Simulation summary

We ran detailed balance with unit sticking on RPBE//rev-vdW-DF2 on N2 on Al-terminated Ni2Al3(10-11) (remark: the same calculation in rev-vdW-DF2 missed its lab check on binding energies) and found that its log10 k_des (s⁻¹) at 200 °C is 12.8, its log10 k_des (s⁻¹) at 300 °C is 13.5 and its log10 k_des (s⁻¹) at 400 °C is 13.9.

We ran detailed balance with unit sticking on r2SCAN+rVV10//rev-vdW-DF2 on CH3CHCHN(CH3)CH3 on Al/Cu-terminated θ-CuAl2(101) (remark: the same calculation in rev-vdW-DF2 missed its lab check on binding energies) and found that its log10 k_des (s⁻¹) at 200 °C is 6.5, its log10 k_des (s⁻¹) at 300 °C is 8.4 and its log10 k_des (s⁻¹) at 400 °C is 9.7.

We ran detailed balance with unit sticking on r2SCAN+rVV10//rev-vdW-DF2 on H2 on aluminum-terminated D0₂₃-structured ZrAl3(110) (remark: the same calculation in rev-vdW-DF2 missed its lab check on binding energies) and found that its log10 k_des (s⁻¹) at 200 °C is 11.5, its log10 k_des (s⁻¹) at 300 °C is 11.4 and its log10 k_des (s⁻¹) at 400 °C is 11.4.

When (CH3)2NNH2 adsorbed on Pt(111) is calculated with detailed balance with unit sticking on r2SCAN+rVV10//rev-vdW-DF2 (remark: the same calculation in rev-vdW-DF2 missed its lab check on binding energies), the log10 k_des (s⁻¹) at 200 °C is -3.1, the log10 k_des (s⁻¹) at 300 °C is 0.4 and the log10 k_des (s⁻¹) at 400 °C is 2.8.

When HCN on Rh(100) is calculated with detailed balance with unit sticking on optB88-vdW//rev-vdW-DF2 (remark: the same calculation in rev-vdW-DF2 missed its lab check on binding energies), the log10 k_des (s⁻¹) at 200 °C is -4.7, the log10 k_des (s⁻¹) at 300 °C is -0.9 and the log10 k_des (s⁻¹) at 400 °C is 1.7.

When Ni(acac)2 adsorbed on Al-terminated NiAl(100) (acac: acetylacetonate) is calculated with detailed balance with unit sticking on r2SCAN+rVV10//rev-vdW-DF2 (remark: the same calculation in rev-vdW-DF2 missed its lab check on binding energies), the log10 k_des (s⁻¹) at 200 °C is -54.1, the log10 k_des (s⁻¹) at 300 °C is -40.9 and the log10 k_des (s⁻¹) at 400 °C is -31.6.